Compound	Symmetry	Theory	Result
LaAg2 (121) surface	Imma	r²SCAN+rVV10	work function φ 3.33 eV
AcCuS2	P21/c	DFT-HSE06	calculated E_g^dir 2.24 eV
Ge3Re4Se6	Imm2	r²SCAN+rVV10	calculated band-gap energy 0.07 eV
Ba2MgH6	P-3m1	DFT-r2SCAN	mean atomic volume 14.1 Å3/atom
TiNbIr6	P4/mmm	DFT-r2SCAN	density 18.46 g/cc; signed distance to the hull of all other phases (positive above) -5 meV/atom; cohesive energy per atom 7.47 eV atom⁻¹; DOS(E_F) 0.47 per eV per atom
Sr2Ru2Al (021) surface	Cmce	DFT-r2SCAN	surface energy per unit area 0.79 J m⁻²
BeWO4	I-4	DFT-r2SCAN	m_h* along the heaviest direction 3.89 m_e; separation ΔE between the top valence band and the next lower band at the hole band edge 0.00 eV; minimum energy separation to the next conduction band for states near the CBM 0.27 eV; minimum splitting between the top two valence bands near the VBM 0.00 eV
BaLa3PbBi (001) surface	P4/nmm	DFT-PBE	surface energy per unit area 0.25 J m⁻²